Computed values

According to r2SCAN, Ba₃Pd₂P₄ (space group C2/m) has an E_form of -1.07 eV per atom.

At the vdW-DF-cx level, NiAs-type zirconium monotelluride shows an E_form of -0.88 eV per atom.

According to r2SCAN, LaScWO₆ (space group P312) has an E_form of -3.26 eV per atom.

According to PET-OMat-S (machine-learned potential), Ga₂Al₂N₃P (space group Cm) has an E_form of -0.64 eV per atom.

According to PET-OMat-S (machine-learned potential), MgCd2ZnTe4 (space group R3m) (R3m order with 30% unlike pairs) has an E_form of -0.56 eV per atom.

According to PBEsol, Cu₂AuInTiSe₄ (space group P4̄2m) has an E_form of -0.39 eV per atom.

According to optB88-vdW, Sr₃Pd (space group P6₃22) (remark: doubtful: it includes the strain energy of another functional's geometry) has an E_form of -0.41 eV per atom.

According to r2SCAN, V₃Mo₃Sn₂ (space group R3̄) has an E_form of -0.09 eV per atom.

According to HSE06, MgZnLa2In2 (space group Immm) has an E_form of -0.44 eV per atom.

According to PET-OMat-S (machine-learned potential), LuCu₆Se₈ (space group Fm3̄m) has an E_form of -0.27 eV per atom.

According to PET-MAD-S 1.6+D3(BJ) (machine-learned potential), LiCdCl₃ (space group C2/m) has an E_form of -1.62 eV per atom.

At the SCAN+rVV10 level, NaBe₄P₃ (space group R3̄m) shows an E_form of -0.44 eV per atom.

According to r2SCAN, NbW₂Co₄ (space group I4mm) has an E_form of 0.17 eV per atom.

According to r2SCAN, Ba₃Au₂Zn₂P₄ (space group P3̄m1) has an E_form of -0.91 eV per atom.

At the r2SCAN level, Sc4In4Te7Se (space group R3m) (remark: doubtful: it includes the strain energy of another functional's geometry) shows an E_form of -1.02 eV per atom.

According to r2SCAN, Y₃TaS₇ (space group Cmcm) has an E_form of -1.90 eV per atom.

At the LDA level, Sn4HfS4Se6 (space group P3m1) (remark: doubtful: it includes the strain energy of another functional's geometry) shows an E_form of -0.61 eV per atom.

At the PBEsol level, ScIn3C3 (space group P63/mmc) shows an E_form of 0.52 eV per atom.

According to optB88-vdW, Cu₃AsSe₃ (space group R3c) (remark: doubtful: it includes the strain energy of another functional's geometry) has an E_form of -0.04 eV per atom. In experiments on Cu3AsSe3 (phase not stated), the formation enthalpy is -151.5 kJ/mol (298 K, EMF).

According to AM05, TiPtIn (space group P-62m) (remark: doubtful: it includes the strain energy of another functional's geometry) has an E_form of -0.57 eV per atom.

At the PBEsol level, CaLa₂O₄ (space group Fd3̄m) shows an E_form of -3.19 eV per atom.

At the SCAN+rVV10 level, Ti₅TeS₃ (space group Cm) (remark: doubtful: it includes the strain energy of another functional's geometry) shows an E_form of -1.28 eV per atom.

At the MACE-MPA-0 (machine-learned potential) level, ruthenium(III) iodide (space group R3̄) (remark: doubtful: it includes the strain energy of another functional's geometry) shows an E_form of -0.27 eV per atom. As measured, RuI3 (phase not stated) has a formation enthalpy of -65.7 kJ/mol, or -0.17 eV/atom (298 K).

According to rSCAN, Al₂MoC₂ (space group P6̄m2) (remark: doubtful: it includes the strain energy of another functional's geometry) has an E_form of 0.09 eV per atom.

According to SevenNet-l3i5+D3(BJ) (machine-learned potential), cubic sodium thioantimonate has an E_form of -0.90 eV per atom.

According to RPA@r²SCAN, SrCuS₂ (space group P4/mmm) has an E_form of -1.29 eV per atom.

According to PBEsol, FePt₄Mn₄ (space group I4/mmm) (remark: doubtful) has an E_form of -0.14 eV per atom.

According to LDA, Fe₅Pt₄Mn (space group P4/mmm) (remark: doubtful: it includes the strain energy of another functional's geometry) has an E_form of -0.04 eV per atom.

At the PET-OMAD-S+D3(BJ) (machine-learned potential) level, AlSBr (space group R3m) shows an E_form of -1.21 eV per atom.

According to HSE06, Ti₂ZnGa₃ (space group Cmmm) has an E_form of -0.47 eV per atom.

At the r2SCAN level, Cs₂SCl₄Br₂ (space group I4/mmm) shows an E_form of -1.17 eV per atom.

At the MACE-MPA-0 (machine-learned potential) level, Ca₄Au₂Se (space group P2₁/m) shows an E_form of -0.82 eV per atom.